We ran rev-vdW-DF2//r2SCAN+rVV10 on bis(acetylacetonato)dicarbonylruthenium adsorbed on a-SiO2 with an OH site density of 4.1 sites/nm² (simulation cell cross-section 1.45 nm²) (remark: not checked against measurements; one patch of a glass that a learned potential made; the slab has a lower form) and found that its adsorption energy of the intact molecule, negative when bound is -1.21 eV.
We ran rev-vdW-DF2 on an ordered monolayer of the alcohol C8H18O (R-OH → RO* + ½ H2, R = octyl) on adsorbate-free W(110) surface (Γ = 4.04 molecules nm⁻², 2/cell) (remark: this kind of calculation missed its lab check; such tilts were far too large) and found that its tail tilt ⟨θ⟩ from the surface normal is 43.5 degrees.
When polar orthorhombic (Pca21) HfO2 with B on 6.25% of the cation sites and compensating vacancies on 1.56% of the O sites (stress-free, one quasi-random Hf30B2O63 cell, single domain, axis 1 the long one and 3 along the polarization as counted from fluorite) is calculated with r2SCAN (remark: not checked against measurements), the piezoelectric modulus e33 is -1.22 C/m², the piezoelectric modulus e31 is -1.63 C/m², the piezoelectric modulus e32 is -1.40 C/m², the piezoelectric modulus e15 is -0.12 C/m² and the piezoelectric modulus e24 is 0.50 C/m².
When the gas-phase dissociation SbO2Cl⁺ → SbOCl⁺ + O is calculated with ωB97M-V//ωB97X-D3(BJ) (remark: not checked against measurements; unsure, as CCSD(T) disagrees), the E_diss at 0 K is 1.04 eV.
We ran HSE06-D3//r2SCAN+rVV10 on Mo(NtBu)2(NMe2)2 adsorbed on 4H-SiC(0001), with one OH on each top Si atom (molecularly adsorbed at 0.56 per nm²) (remark: not checked against measurements; an idealized termination) and found that its Ead (negative values indicate attraction to the surface) is -0.86 eV.
We ran HSE06 on r2SCAN geometries on a hydroxyl's O at interstitial H (charge +1) in amorphous oxide with a metal composition of In:Ga:Zn = 1:3:2 (remark: such values missed their lab check; a learned potential made the glass) and found that its mean abs(C_Q) of ¹⁷O bonded to 1 In and 2 Zn (3 sites) is 5.14 MHz.
When Li2RhGa [F-43m, #216] (r2SCAN-optimized geometry) is calculated with r2SCAN+SOC + Boltzmann transport with a constant relaxation time (remark: the same calculation in r2SCAN missed its lab check on Hall coefficients for a constant mean free path; the mean Hall coefficient's sign depends on the scattering that is assumed), the normal Hall coefficient at 295 K (low field, negative for n-type conduction) is 0.189 ×10⁻¹⁰ m³/C.
We ran r2SCAN on Ga on Al's site at the antiphase boundary on (110) in RhAl [Pm-3m, #221] (1/2[1-11] shift, after a sideways translation away from the ideal geometry) and found that its Bader charge of Ga at the site nearest the fault plane is 0.48 e, its nearest-neighbour distance of Ga at the site closest to the fault plane is 2.555 Å, its net atomic charge of Ga from Bader analysis, far from the fault is 0.60 e, its shortest bond length of Ga in the bulk-like region away from the fault is 2.582 Å and its relaxation volume at a bulk-like site far from the fault plane is 0.5 Å³.